Simulation summary

Compound	System	Functional	Remark	Greatest depth of the He (below the host's highest atom, negative above it) [Å]	Closest approach of the projectile to any W atom [Å]	Greatest recoil energy of any of the slab's W atoms [eV]
clean W(100)	one impact of a neutral 15 eV He atom, incident along the normal, on a line that passes 0.46 Å from W at the top and 1.80 Å from W 1.5 Å below the top, slab at 0 K	r2SCAN molecular dynamics	one trajectory, not a mean	-0.98	1.13	0.87